## substrate-free film of 10 cation layers cut parallel to (11-20) from a wurtzite-type AlN crystal (P63mc), adsorbate density 1 H2O/27 Å² on each face
one-shot HSE06 on r2SCAN+rVV10 orbitals and geometries results
remark: not checked against measurements
energy relative to bulk wurtzite (P63mc) and isolated H2O at 0 K: 137.6 meV per cation